| Formula | Space group | Functional | Magnitude of the valence-band spin splitting [meV] |
|---|---|---|---|
| WMo2Te4Se2 | P3m1 | r²SCAN with spin–orbit coupling | 490 |
| hexagonal Mo₂Te₆W | P-6m2 | r²SCAN with spin–orbit coupling | 530 |
| hexagonal MoSeTe₃W | P-6m2 | r²SCAN with spin–orbit coupling | 510 |